Computed values

formula & system & functional & remark & result \\
\hline
aluminum- and phosphorus-codoped HfO2, space group Pbcn (No. 60), cation-site fractions 3.12% Al and 3.12% P & stress-free, Hf30AlPO64 SQS supercell, one configuration & DFT-r2SCAN & not checked against measurements & calculated bandgap energy (counting any defect levels) 4.72 eV \\
acid dissociation [Sn(CH3N5)(OH)(H2O)2]⁺ ⇌ [Sn(CH2N5)(OH)(H2O)2] + H⁺ in water & ligand, in any protonation state: 5-aminotetrazolate & PBE0-D3(BJ)/SMD//B3LYP-D4 with no outer waters and a literature proton hydration energy & the same calculation in ωB97M-V/SMD missed its lab check; the method's mean absolute error on like measurements is 4.1 log units & pK_a at 25 °C 7.2 \\
uncovered (0001) face of ruthenium & C atom (bonded to H and 2 C; one of 2 alike) of intact adsorbed aniline, adsorption density 0.99 nm⁻² & RPBE ΔSCF on r2SCAN+rVV10 geometries & not checked against measurements & core-level C 1s binding-energy shift (relative to C bonded to H and 2 C in gaseous aniline, C-C 1.39 Å, the higher in binding energy of 2 such, after adding the adsorbate-free surface's work function) -0.46 eV \\
amorphous InGaZnO_x (In/Ga/Zn molar ratio 1/3/6) & O atom (bonded to 1 In and 3 Zn; 3.69 Å from the defect) at an O vacancy holding two H (charge 0; as two H on metals; the missing O was bonded to 1 Ga and 3 Zn; nearest metals Ga at 1.6 Å, Zn at 2.1 Å, Zn at 2.2 Å, Zn at 2.7 Å and Zn at 3.4 Å) & HSE06 on r2SCAN geometries & such values missed their lab check; a learned potential made the glass & C_Q (e²qQ/h) of ¹⁷O -2.96 MHz \\
gaseous InMeF(dmp) & name: (3-dimethylaminopropyl)fluoro(methyl)indium & G0W0@ωB97X-D3(BJ)//ωB97X-D3(BJ) & not checked against measurements & IE of occupied level 20, numbered from the top with degenerate levels merged 23.4 eV; IE of occupied level 21, numbered from the top with degenerate levels merged 23.8 eV; IE of occupied level 22, numbered from the top with degenerate levels merged 25.0 eV; IE of occupied level 23, numbered from the top with degenerate levels merged 29.4 eV; IE of occupied level 24, numbered from the top with degenerate levels merged 32.7 eV \\
Mo(PF3)6* dissociation to Mo(PF3)5* + PF3* on Mo5Si3(110)-Si & - & harmonic transition-state theory on r2SCAN+rVV10//rev-vdW-DF2 & the same calculation in rev-vdW-DF2 missed its lab check on barriers & log10 of the forward rate constant in s⁻¹ at 200 °C -1.6; log10 of the forward rate constant in s⁻¹ at 300 °C 1.0; log10 of the forward rate constant in s⁻¹ at 400 °C 2.9; log10 of the site-normalized backward rate constant in s⁻¹ at unit coverages, 300 °C -7.4; log₁₀ of the surface reaction probability per collision from the gas phase at 300 °C -11.9 \\
4H-SiC & P(C)–Ti(Si), most stable geometry for each charge state & DFT-r2SCAN & not checked against measurements & ΔV_rel (q = +1, E_F = E_V) 15.5 Å3; relaxation volume in charge state +1 with the Fermi level at the conduction band minimum 15.9 Å3; ∂E^f/∂ε_biax, (001) plane, tensile ε > 0, q = +1, E_F = VBM -581 meV/%; ∂E_form/∂ε for [100] uniaxial loading with free lateral relaxation, tensile strain positive, charge +1, Fermi energy at the VBM -232 meV/% \\
breakup of surface-bound Mo(C6H6)(CO)3 into adsorbed Mo(C6H6)(CO)2 and CO fragments on the (110) face of molybdenum already carrying 9.1 NH per square nanometer & A = 1.75 nm² & harmonic transition-state theory on optB88-vdW//rev-vdW-DF2 & the same calculation in rev-vdW-DF2 missed its lab check on clean surfaces' barriers; the layer rearranges into a lower form than its reference; the barrier may be too high, as the path starts above the reactants' lowest state; counts from the reactant's rearranged layer; the top may be too high, as its layer is in a higher form than the reactant's; may be too fast, as any rise to the separated fragments isn't counted & log10 of the forward rate constant in s⁻¹ at 200 °C -0.3; log10 of the forward rate constant in s⁻¹ at 300 °C 2.0; log10 of the forward rate constant in s⁻¹ at 400 °C 3.6 \\
gaseous BMe2(Me-amd) & name: (N,N'-dimethylacetamidinato)dimethylborane & binary-encounter-Bethe (BEB) theory on Hartree-Fock orbitals with an ωB97M-V threshold & not checked against measurements & total electron-impact ionization cross section at 10 eV 0.355 Å²; total electron-impact ionization cross section at 12 eV 0.946 Å²; total electron-impact ionization cross section at 15 eV 2.62 Å²; total electron-impact ionization cross section at 20 eV 7.17 Å²; total electron-impact ionization cross section at 30 eV 14.3 Å²; total electron-impact ionization cross section at 50 eV 20.4 Å² \\
GaAs(110) fully covered by OH on the top Ga sites and H on the top As sites, one per site & reaction O-H* + WF6 → O-WF5* + HF (first ligand exchange), surface supercell of 1.35 nm² & transition-state theory on rev-vdW-DF2//r2SCAN+rVV10 & r2SCAN+rVV10 missed its lab check on barriers & base-10 logarithm of the per-site rate (s⁻¹, per free site) of barrier crossing from the gas at 1 Torr and 100 °C -0.5; base-10 logarithm of the per-site rate (s⁻¹, per free site) of barrier crossing from the gas at 1 Torr and 200 °C -0.4; base-10 logarithm of the per-site rate (s⁻¹, per free site) of barrier crossing from the gas at 1 Torr and 300 °C -0.3; base-10 logarithm of the per-site rate (s⁻¹, per free site) of barrier crossing from the gas at 1 Torr and 400 °C -0.3; lg(k/s⁻¹), adsorbed state → TS, at 100 °C 2.1; lg(k/s⁻¹), adsorbed state → TS, at 200 °C 4.5 \\
H-terminated Si(100)-(2×1) (one H per dimer atom) & band of the symmetric Si-C stretch of CH3 bonded to Si (one mode per cell) at the reacting site after the step Si-H* + SiMe3(NMe2) → Si-SiMe3* + HNMe2, simulation cell of 1.2 nm² & r2SCAN+rVV10 & not checked against measurements; the product may have lower forms & per-cell infrared absorption intensity for light polarized normal to the surface 4.7 km/mol \\
amorphous In-Zn-O with In:Zn = 2:1 & In atom (bonded to 5 O at 2.05 to 2.19 Å), pristine structure from quench run 7 & HSE06 on r2SCAN geometries & such values missed their lab check, which had only other elements; a learned potential made the glass; the sign means little, as η is near 1 & ¹¹⁵In quadrupolar coupling constant C_Q 204 MHz \\